First-principles data

PET-OMAD-S (machine-learned potential) run on ordered PdGe0.5Si0.5 [Pmc21, orthorhombic], +1.5% equibiaxial strain in (001) finished: cell volume per atom = 15 Å^3/atom
GGA-PBEsol run on BaAl2ZrO6 [R32] finished: formation enthalpy = -3.0 eV/atom
PET-MAD-S 1.6 (machine-learned potential) run on Si4Ti3W [Pmm2, orthorhombic], -4.5% uniaxial deformation along [001] finished: cell volume per atom = 15 Å^3/atom
AM05 run on C4HfTa3 [Pm-3m, cubic] finished: formation enthalpy = -0.8 eV/atom